the third transition state in the aqueous cleavage of the Si-O bond of Si(OH)F2-OSiH3 (a cluster model of SiO2) by water, 2 further explicit waters, in pure water, associative path; at this point: Si-O breaks by ωB97M-V/SMD//B3LYP-D4 → Wiberg bond order (WBO) of the silicon–oxygen bond to the leaving group 0.21, partial charge on the central Si from IAO population analysis 2.00 e, IAO-derived partial atomic charge on the O being displaced -0.86 e
fourth transition state in the aqueous cleavage of the Si-O bond of Si(OH)2F-OSi(OH)3 (a cluster model of SiO2) by water, 4 further explicit waters, in pure water, associative path; at this point: Si-O breaks by ωB97M-V/SMD//B3LYP-D4 → Wiberg bond order (WBO) of the silicon–oxygen bond to the leaving group 0.21, partial charge on the central Si from IAO population analysis 1.96 e, IAO-derived partial atomic charge on the O being displaced -0.87 e
the first intermediate in the aqueous cleavage of the Si-O bond of Si(OSiH3)2(OH)-OH (a cluster model of SiO2) by HF2⁻ with NH4⁺, 3 further explicit waters, etchant at 1 mol/L, its parts already together, associative path; at this point: adduct by ωB97M-V/SMD//B3LYP-D4 → Wiberg bond order (WBO) of the silicon–oxygen bond to the leaving group 0.70, partial charge on the central Si from IAO population analysis 1.89 e, IAO-derived partial atomic charge on the O being displaced -0.90 e, Si–F Wiberg index for the newly created bond 0.43